Relaxed structures from a DFT study of SiH2I2 adsorbed on Si-terminated tetragonal WSi2(112) precovered with 14.5 F per nm²

They can include metastable forms and reference structures, such as a clean host or a free molecule. Learned potentials proposed many of the starting structures, and made any amorphous part.

A slab (F18H2I2Si61W24), relaxed in rev-vdW-DF2 with the first 48 atoms held:
107
Lattice="12.8777 0 0 -3.2607 9.6582 0 0 0 27.5" pbc="T T F"
Si 3.079 3.092 6
Si 9.518 3.092 6
Si -0.154 6.311 6
Si 6.285 6.311 6
Si 3.051 9.531 6
Si 9.49 9.531 6
Si 5.51 2.3 6.67
Si 11.949 2.3 6.67
Si 2.276 5.519 6.67
Si 8.715 5.519 6.67
Si -0.957 8.739 6.67
Si 5.482 8.739 6.67
W 1.479 1.485 7.322
W 7.918 1.485 7.322
W 4.685 4.705 7.322
W 11.124 4.705 7.322
W 1.451 7.924 7.322
W 7.89 7.924 7.322
Si 3.887 0.671 7.973
Si 10.326 0.671 7.973
Si 0.654 3.89 7.973
Si 7.093 3.89 7.973
Si 3.86 7.109 7.973
Si 10.299 7.109 7.973
Si 3.085 3.098 8.643
Si 9.524 3.098 8.643
Si -0.148 6.317 8.643
Si 6.29 6.317 8.643
Si 3.057 9.537 8.643
Si 9.496 9.537 8.643
W 5.493 2.283 9.294
W 11.932 2.283 9.294
W 2.26 5.503 9.294
W 8.699 5.503 9.294
W -0.973 8.722 9.294
W 5.465 8.722 9.294
Si 1.462 1.468 9.946
Si 7.901 1.468 9.946
Si 4.668 4.688 9.946
Si 11.107 4.688 9.946
Si 1.435 7.907 9.946
Si 7.874 7.907 9.946
Si 3.893 0.676 10.616
Si 10.332 0.676 10.616
Si 0.66 3.896 10.616
Si 7.099 3.896 10.616
Si 3.866 7.115 10.616
Si 10.304 7.115 10.616
W 3.075 3.068 11.24
W 9.51 3.095 11.226
W -0.163 6.288 11.235
W 3.036 9.52 11.239
W 9.467 9.52 11.235
W 6.284 6.326 11.263
Si 5.412 8.784 11.911
Si 11.858 2.333 11.961
Si 2.321 5.444 12.002
Si -0.975 8.7 11.984
Si 5.476 2.252 12.053
Si 8.722 5.444 12.065
Si 1.469 1.431 12.543
Si 7.951 1.527 12.515
Si 4.735 4.741 12.534
Si 1.408 7.846 12.592
Si 11.14 4.722 12.658
Si 7.842 7.944 12.653
W 10.311 0.704 13.194
W 0.716 3.863 13.181
W 7.058 3.911 13.15
W 3.947 7.168 13.163
W 10.302 7.176 13.229
W 3.916 0.684 13.27
Si -0.21 6.229 13.797
Si 9.466 9.5 13.784
Si 6.32 6.252 13.872
Si 2.576 8.913 14.333
Si -0.496 2.078 14.541
Si 2.5 2.456 14.486
Si 5.683 8.665 14.491
F 8.256 3.285 14.812
F 5.812 3.3 15.006
F 2.992 6.211 15.024
Si 8.61 6.634 15.02
Si 5.269 1.729 15.107
Si 9.618 2.28 15.063
Si 1.872 4.966 15.05
F -0.292 9.196 15.055
F 6.794 1.064 15.312
F 10.567 3.599 15.289
F 3.299 3.877 15.382
Si -1.52 8.066 15.37
F 2.003 1.862 15.902
F 2.23 8.559 15.873
F 8.108 7.816 16.015
F -0.605 1.909 16.138
F 8.742 5.449 16.097
F 5.446 8.63 16.083
H 5.847 5.798 16.438
F -0.763 7.08 16.397
F -2.382 8.941 16.404
F 9.29 1.775 16.532
F 1.334 5.06 16.536
F 4.705 1.683 16.589
Si 5.963 5.891 17.934
H 6.911 6.958 18.329
I 6.797 3.733 18.724
I 3.738 6.422 18.791

A slab (F18H2I2Si61W24), relaxed in rev-vdW-DF2 with the first 48 atoms held:
107
Lattice="12.8777 0 0 -3.2607 9.6582 0 0 0 27.5" pbc="T T F"
Si 3.079 3.092 6
Si 9.518 3.092 6
Si -0.154 6.311 6
Si 6.285 6.311 6
Si 3.051 9.531 6
Si 9.49 9.531 6
Si 5.51 2.3 6.67
Si 11.949 2.3 6.67
Si 2.276 5.519 6.67
Si 8.715 5.519 6.67
Si -0.957 8.739 6.67
Si 5.482 8.739 6.67
W 1.479 1.485 7.322
W 7.918 1.485 7.322
W 4.685 4.705 7.322
W 11.124 4.705 7.322
W 1.451 7.924 7.322
W 7.89 7.924 7.322
Si 3.887 0.671 7.973
Si 10.326 0.671 7.973
Si 0.654 3.89 7.973
Si 7.093 3.89 7.973
Si 3.86 7.109 7.973
Si 10.299 7.109 7.973
Si 3.085 3.098 8.643
Si 9.524 3.098 8.643
Si -0.148 6.317 8.643
Si 6.29 6.317 8.643
Si 3.057 9.537 8.643
Si 9.496 9.537 8.643
W 5.493 2.283 9.294
W 11.932 2.283 9.294
W 2.26 5.503 9.294
W 8.699 5.503 9.294
W -0.973 8.722 9.294
W 5.465 8.722 9.294
Si 1.462 1.468 9.946
Si 7.901 1.468 9.946
Si 4.668 4.688 9.946
Si 11.107 4.688 9.946
Si 1.435 7.907 9.946
Si 7.874 7.907 9.946
Si 3.893 0.676 10.616
Si 10.332 0.676 10.616
Si 0.66 3.896 10.616
Si 7.099 3.896 10.616
Si 3.866 7.115 10.616
Si 10.304 7.115 10.616
W 3.064 3.077 11.196
W 9.503 3.061 11.218
W 3.044 9.536 11.236
W 9.482 9.512 11.245
W -0.177 6.32 11.284
W 6.27 6.296 11.252
Si 11.977 2.226 12.028
Si 5.5 2.296 11.987
Si 2.268 5.508 11.965
Si 8.665 5.483 11.987
Si 5.44 8.7 12.007
Si -1.024 8.76 12.053
Si 1.519 1.524 12.543
Si 7.836 7.908 12.518
Si 1.467 7.984 12.544
Si 11.009 4.59 12.649
Si 7.886 1.505 12.653
Si 4.617 4.617 12.744
W 3.829 7.121 13.128
W 3.962 0.729 13.198
W 10.344 0.691 13.202
W 0.733 3.946 13.216
W 7.139 3.927 13.232
W 10.281 7.174 13.245
Si 3.089 3.025 13.764
Si 9.507 3.067 13.788
Si -0.412 6.051 13.764
Si 3.097 9.447 13.808
Si 6.027 6.184 13.867
Si 8.75 8.867 14.471
Si 8.596 0.167 14.966
F 2.731 6.418 15.024
F 2.632 0.061 15.063
Si 11.55 1.736 15.085
F -0.332 3.089 15.054
F 9.436 6.04 15.075
Si -1.264 8.19 15.094
F 0.28 7.487 15.209
F 6.035 2.854 15.271
Si 1.893 4.984 15.3
F 0.069 0.722 15.395
Si 5.01 1.554 15.427
Si 8.217 4.911 15.378
F 8.3 8.344 15.927
F 8.3 1.357 16.015
F 5.414 8.563 15.964
F 3.028 4.285 16.195
F 5.816 0.498 16.352
F 8.986 3.976 16.431
F 0.815 5.294 16.444
F 7.286 5.755 16.383
F 3.916 1.984 16.507
F 11.018 1.86 16.575
F -1.751 8.05 16.597
H 4.767 6.144 16.769
Si 4.857 6.372 18.229
H 5.954 7.298 18.604
I 2.724 7.374 18.922
I 5.265 4.197 19.288

A slab (F18H2I2Si61W24), relaxed in rev-vdW-DF2 with the first 48 atoms held:
107
Lattice="12.8777 0 0 -3.2607 9.6582 0 0 0 27.5" pbc="T T F"
Si 3.079 3.092 6
Si 9.518 3.092 6
Si -0.154 6.311 6
Si 6.285 6.311 6
Si 3.051 9.531 6
Si 9.49 9.531 6
Si 5.51 2.3 6.67
Si 11.949 2.3 6.67
Si 2.276 5.519 6.67
Si 8.715 5.519 6.67
Si -0.957 8.739 6.67
Si 5.482 8.739 6.67
W 1.479 1.485 7.322
W 7.918 1.485 7.322
W 4.685 4.705 7.322
W 11.124 4.705 7.322
W 1.451 7.924 7.322
W 7.89 7.924 7.322
Si 3.887 0.671 7.973
Si 10.326 0.671 7.973
Si 0.654 3.89 7.973
Si 7.093 3.89 7.973
Si 3.86 7.109 7.973
Si 10.299 7.109 7.973
Si 3.085 3.098 8.643
Si 9.524 3.098 8.643
Si -0.148 6.317 8.643
Si 6.29 6.317 8.643
Si 3.057 9.537 8.643
Si 9.496 9.537 8.643
W 5.493 2.283 9.294
W 11.932 2.283 9.294
W 2.26 5.503 9.294
W 8.699 5.503 9.294
W -0.973 8.722 9.294
W 5.465 8.722 9.294
Si 1.462 1.468 9.946
Si 7.901 1.468 9.946
Si 4.668 4.688 9.946
Si 11.107 4.688 9.946
Si 1.435 7.907 9.946
Si 7.874 7.907 9.946
Si 3.893 0.676 10.616
Si 10.332 0.676 10.616
Si 0.66 3.896 10.616
Si 7.099 3.896 10.616
Si 3.866 7.115 10.616
Si 10.304 7.115 10.616
W 9.498 3.073 11.219
W -0.187 6.286 11.209
W 6.282 6.303 11.242
W 9.477 9.511 11.232
W 3.078 3.097 11.293
W 3.035 9.531 11.251
Si 5.5 2.281 12.028
Si 11.934 2.254 12.005
Si 2.254 5.535 11.963
Si 8.7 5.498 12.013
Si -1.009 8.716 12.04
Si 5.448 8.705 12
Si 1.437 1.435 12.503
Si 4.716 4.701 12.515
Si 7.86 7.92 12.516
Si 7.894 1.513 12.665
Si 11.083 4.696 12.714
Si 1.401 7.899 12.742
W 3.857 7.123 13.128
W 3.94 0.712 13.229
W 10.34 0.701 13.194
W 0.7 3.94 13.178
W 7.153 3.945 13.233
W 10.303 7.184 13.273
Si -0.157 6.305 13.723
Si 2.834 2.811 13.826
Si 9.548 3.111 13.768
Si 3.122 9.463 13.811
Si 6.005 6.14 13.883
Si 8.771 8.891 14.468
Si 8.609 0.17 14.979
F -0.365 3.157 15.034
Si 1.981 5.036 15.016
Si 11.553 1.773 15.058
F 3.494 4.137 15.13
F 9.451 6.027 15.129
F 2.821 6.473 15.089
F -0.353 9.375 15.128
F 0.1 0.788 15.309
F 6.004 2.845 15.273
Si 8.226 4.896 15.397
Si -1.321 8.036 15.409
Si 4.99 1.544 15.451
F 8.235 8.399 15.906
F 8.301 1.345 16.038
F 5.407 8.548 15.959
F -0.272 7.056 16.183
F 5.769 0.51 16.408
F 7.272 5.746 16.38
F 3.876 2.037 16.498
F 8.964 3.955 16.465
F 1.478 4.853 16.505
F 11.047 1.863 16.559
F -2.138 8.513 16.693
H 4.679 6.027 16.772
Si 4.811 6.306 18.223
H 5.957 7.194 18.53
I 2.741 7.411 18.936
I 5.159 4.141 19.322

A slab (F18H2I2Si61W24), relaxed in rev-vdW-DF2 with the first 48 atoms held:
107
Lattice="12.8777 0 0 -3.2607 9.6582 0 0 0 27.5" pbc="T T F"
Si 3.079 3.092 6
Si 9.518 3.092 6
Si -0.154 6.311 6
Si 6.285 6.311 6
Si 3.051 9.531 6
Si 9.49 9.531 6
Si 5.51 2.3 6.67
Si 11.949 2.3 6.67
Si 2.276 5.519 6.67
Si 8.715 5.519 6.67
Si -0.957 8.739 6.67
Si 5.482 8.739 6.67
W 1.479 1.485 7.322
W 7.918 1.485 7.322
W 4.685 4.705 7.322
W 11.124 4.705 7.322
W 1.451 7.924 7.322
W 7.89 7.924 7.322
Si 3.887 0.671 7.973
Si 10.326 0.671 7.973
Si 0.654 3.89 7.973
Si 7.093 3.89 7.973
Si 3.86 7.109 7.973
Si 10.299 7.109 7.973
Si 3.085 3.098 8.643
Si 9.524 3.098 8.643
Si -0.148 6.317 8.643
Si 6.29 6.317 8.643
Si 3.057 9.537 8.643
Si 9.496 9.537 8.643
W 5.493 2.283 9.294
W 11.932 2.283 9.294
W 2.26 5.503 9.294
W 8.699 5.503 9.294
W -0.973 8.722 9.294
W 5.465 8.722 9.294
Si 1.462 1.468 9.946
Si 7.901 1.468 9.946
Si 4.668 4.688 9.946
Si 11.107 4.688 9.946
Si 1.435 7.907 9.946
Si 7.874 7.907 9.946
Si 3.893 0.676 10.616
Si 10.332 0.676 10.616
Si 0.66 3.896 10.616
Si 7.099 3.896 10.616
Si 3.866 7.115 10.616
Si 10.304 7.115 10.616
W 3.058 3.081 11.196
W -0.178 6.303 11.193
W 6.271 6.302 11.246
W 3.033 9.512 11.233
W 9.479 9.515 11.239
W 9.528 3.096 11.3
Si 2.27 5.518 11.947
Si 5.46 8.709 11.885
Si 5.476 2.293 11.979
Si 8.692 5.477 12.046
Si -1.031 8.742 12.044
Si 11.967 2.244 12.051
Si 1.512 1.519 12.538
Si 11.172 4.746 12.533
Si 7.868 7.889 12.531
Si 7.817 1.418 12.682
Si 1.388 7.892 12.701
Si 4.602 4.647 12.78
W 3.862 7.152 13.138
W 3.938 0.711 13.205
W 10.327 0.668 13.196
W 7.118 3.911 13.239
W 0.743 3.952 13.19
W 10.322 7.171 13.277
Si -0.185 6.224 13.735
Si 3.1 3.024 13.752
Si 6.112 6.26 13.789
Si 3.013 9.464 13.776
Si 9.321 2.889 13.868
Si 8.753 8.839 14.509
Si 5.338 9.036 14.519
F 10.328 3.74 14.907
F -0.203 2.994 15.026
F 2.775 6.461 15.048
Si 11.58 1.715 15.068
F -0.612 9.615 15.053
F 5.976 2.932 15.221
F 9.264 6.006 15.235
Si 2.03 4.968 15.281
Si -1.28 8.11 15.343
F 0.074 0.64 15.351
Si 5.014 1.581 15.396
Si 7.959 4.994 15.439
F 8.177 8.356 15.933
F 0.068 7.461 15.982
F 3.274 4.349 16.111
F 5.276 8.844 16.107
F 6.014 0.633 16.26
F 6.915 5.915 16.269
F 3.962 1.918 16.55
F 0.974 5.095 16.469
F 11.077 1.803 16.572
F 8.397 3.985 16.6
F -2.111 8.3 16.69
I 3.567 7.054 18.646
H 5.123 0.137 18.954
I 8.179 1.229 19.087
Si 3.12 9.292 19.561
H 3.003 9.152 21.035

A slab (F18Si60W24), relaxed in rev-vdW-DF2 with the first 48 atoms held:
102
Lattice="12.8777 0 0 -3.2607 9.6582 0 0 0 27.5" pbc="T T F"
Si 3.079 3.092 6
Si 9.518 3.092 6
Si -0.154 6.311 6
Si 6.285 6.311 6
Si 3.051 9.531 6
Si 9.49 9.531 6
Si 5.51 2.3 6.67
Si 11.949 2.3 6.67
Si 2.276 5.519 6.67
Si 8.715 5.519 6.67
Si -0.957 8.739 6.67
Si 5.482 8.739 6.67
W 1.479 1.485 7.322
W 7.918 1.485 7.322
W 4.685 4.705 7.322
W 11.124 4.705 7.322
W 1.451 7.924 7.322
W 7.89 7.924 7.322
Si 3.887 0.671 7.973
Si 10.326 0.671 7.973
Si 0.654 3.89 7.973
Si 7.093 3.89 7.973
Si 3.86 7.109 7.973
Si 10.299 7.109 7.973
Si 3.085 3.098 8.643
Si 9.524 3.098 8.643
Si -0.148 6.317 8.643
Si 6.29 6.317 8.643
Si 3.057 9.537 8.643
Si 9.496 9.537 8.643
W 5.493 2.283 9.294
W 11.932 2.283 9.294
W 2.26 5.503 9.294
W 8.699 5.503 9.294
W -0.973 8.722 9.294
W 5.465 8.722 9.294
Si 1.462 1.468 9.946
Si 7.901 1.468 9.946
Si 4.668 4.688 9.946
Si 11.107 4.688 9.946
Si 1.435 7.907 9.946
Si 7.874 7.907 9.946
Si 3.893 0.676 10.616
Si 10.332 0.676 10.616
Si 0.66 3.896 10.616
Si 7.099 3.896 10.616
Si 3.866 7.115 10.616
Si 10.304 7.115 10.616
W 3.075 3.068 11.24
W 9.511 3.095 11.225
W -0.164 6.288 11.236
W 3.036 9.52 11.24
W 9.468 9.519 11.236
W 6.284 6.326 11.262
Si 5.414 8.785 11.911
Si 11.859 2.333 11.963
Si 2.32 5.445 12.002
Si -0.977 8.7 11.986
Si 5.477 2.252 12.053
Si 8.724 5.444 12.064
Si 1.469 1.431 12.544
Si 7.952 1.526 12.512
Si 4.735 4.741 12.531
Si 1.407 7.845 12.593
Si 11.141 4.722 12.658
Si 7.844 7.942 12.657
W 7.06 3.912 13.149
W 10.312 0.702 13.194
W 0.717 3.865 13.184
W 3.946 7.169 13.158
W 10.301 7.175 13.235
W 3.917 0.685 13.272
Si -0.211 6.23 13.799
Si 9.466 9.5 13.787
Si 6.321 6.258 13.853
Si 2.582 8.919 14.325
Si -0.49 2.078 14.544
Si 2.504 2.458 14.484
Si 5.687 8.661 14.494
F 8.263 3.283 14.801
F 5.824 3.303 15.006
Si 1.879 4.972 15.05
F 3.002 6.216 15.018
Si 8.615 6.623 15.043
Si 5.273 1.734 15.104
Si 9.623 2.276 15.061
F -0.291 9.197 15.056
F 6.799 1.062 15.293
F 10.573 3.594 15.285
F 3.312 3.879 15.362
Si -1.52 8.069 15.373
F 2.014 1.869 15.905
F 2.239 8.564 15.866
F 8.097 7.798 16.03
F -0.598 1.909 16.141
F 8.736 5.427 16.102
F 5.439 8.611 16.08
F -0.762 7.082 16.397
F -2.385 8.944 16.403
F 9.283 1.782 16.529
F 1.382 5.078 16.55
F 4.741 1.705 16.6
